{"compound": "monoclinic HfCu₂Ba₂Se₃S₂", "space_group": "C2/m", "method": "HISS", "calculated bandgap [eV]": 1.31}
{"compound": "rhombohedral ordered In₀.₆Ga₀.₂Al₀.₂Sb", "space_group": "R3m", "method": "r2SCAN", "frequency of the lowest Γ-point optical mode (negative values denote imaginary frequencies) [cm⁻¹]": 28.52}